{"formula": "LiFeS2", "sg": "P-3m1", "xc": "LDA", "magnetic moment per atom [μB/atom]": 0.2}
{"formula": "NaCo2F7", "sg": "C2/c", "xc": "PBE+U", "largest local spin magnetic moment μ_spin [Bohr magnetons]": 3.230}
{"formula": "cubic tricesium antimonide", "xc": "PBE+D3(BJ)", "cell volume per atom [Å3/atom]": 49}
{"formula": "CuPt-ordered InGaAs2", "sg": "R3m", "case": "+2.4% biaxial strain in the (0001) plane", "experiment": "unstrained Ga0.5In0.5As (alloy, F-43m): band gap = 0.75 eV", "xc": "PBEsol", "remark": "doubtful: the gap is so narrow that the bands may be crossed or inverted", "calculated lowest direct band-gap energy E_dir [eV]": 0.134}
{"formula": "TaWCN", "sg": "R3m", "xc": "MACE-MPA-0 (machine-learned potential)", "elastic stiffness constant C11 [GPa]": 300.1, "elastic stiffness constant C12 [GPa]": 327.3, "elastic stiffness constant C13 [GPa]": 242.7, "elastic stiffness constant C33 [GPa]": 439.6, "elastic stiffness constant C44 [GPa]": -296.6}
{"formula": "NbMoN2", "sg": "Pnnm", "xc": "PET-OMAD-S (machine-learned potential)", "energy relative to the P-3m1 ordering with 25% unlike pairs [meV atom⁻¹]": -28.07}
{"formula": "InGaAl2Se6", "sg": "P-3m1", "xc": "PBEsol", "E_form [eV/atom]": -0.5}
{"formula": "MoWO6", "sg": "P4mm", "case": "+2.4% biaxial strain in the (110) plane", "xc": "WC", "remark": "doubtful: the cells may differ in a second way, such as a distortion that only some of them made, so their differences needn't come from the stated change", "electron effective mass m* [mₑ]": 0.47}
{"formula": "GaAlP2", "sg": "P3m1", "case": "-0.5% uniaxial strain along [0001]", "xc": "GFN1-xTB (tight binding)", "E_strain [meV atom⁻¹]": 0.230, "longitudinal stress in uniaxial tension (+) or compression (−) [GPa]": -0.675}
{"formula": "InNbC2", "sg": "P63mc", "xc": "PET-OMat-S (machine-learned potential)", "cell volume per atom [Å3/atom]": 16}
{"formula": "Cr2AsBr", "sg": "P3m1", "case": "at a pressure of 4 GPa", "xc": "r2SCAN", "electronic density of states at the Fermi level N(EF) [states/eV per atom]": 0.431, "Fermi velocity averaged over the Fermi surface [10⁵ m/s]": 3.456, "spin polarisation near the Fermi level [%]": 6.92, "largest local spin magnetic moment μ_spin [Bohr magnetons]": 3.049}
{"formula": "BaCaHfTiO6", "sg": "I-4", "case": "at a pressure of 5 GPa", "xc": "LDA", "a-axis lattice constant [Å]": 5.497, "lattice constant c [Å]": 7.989, "mass density [g/cm³]": 6.874, "⟨dNN⟩ [Å]": 2.070, "minimum first-shell coordination distance d_min of Ti [Å]": 1.938, "d_max from Ti to its first coordination shell [Å]": 1.951}
{"formula": "Al2NP", "sg": "P3m1", "xc": "r²SCAN+D3(BJ)", "remark": "doubtful: it includes the strain energy of another functional's geometry", "E_form [eV/atom]": -0.8}
{"formula": "WSiC2", "sg": "P-4m2", "xc": "PBE", "near-Fermi-level density of states (DOS, window half-width ≈ 0.2 eV) [states/eV per atom]": 0.680, "Fermi velocity averaged over the Fermi surface [10⁵ m/s]": 4.041}
{"formula": "Zn4SnSiO8", "sg": "F-43m", "case": "shear strain of +1.2% between the [110] and [001] directions", "xc": "PBEsol", "remark": "doubtful: the differences between the cells may be largely numerical noise or rounding", "electron effective mass m* [mₑ]": 0.24}
{"formula": "Sc3In2BN6", "sg": "P3m1", "xc": "PBEsol", "cell volume per atom [Å3/atom]": 11}